| Formula | Case | Functional | Remark | Result |
|---|---|---|---|---|
| amorphous SiO2 with 4.1 OH/nm² | reaction OH* + PhSH → SPh* + H2O (PhSH = benzenethiol), lateral cell area: 1.45 nm² | r²SCAN+rVV10 | this method missed its lab check on barriers; one patch of a glass that a learned potential made; the slab has a lower form | transition-state energy relative to the adsorbed state 1.83 eV; ETS − E(separated reactants) 0.89 eV |
| Si(100)-(2×1), with one F on each dimer atom | etch step (*Si)2(*SiF)SiF + HF(g) → (*Si)2SiF2 + *SiHF (HF breaking the Si-Si dimer bond; doped with P; P in place of a subsurface Si, two bonds from the site), 1.18 nm² cell | rev-vdW-DF2//r²SCAN+rVV10 | r2SCAN+rVV10 missed its lab check on barriers; a state is metallic, and so sensitive to the k-mesh; for very heavy doping, and the dopant's effect is uncertain by about 0.1 eV | ΔE‡ relative to the adsorbed reactants 1.44 eV; relative TS energy (separated reactants = 0) 1.09 eV; reverse barrier height 2.43 eV |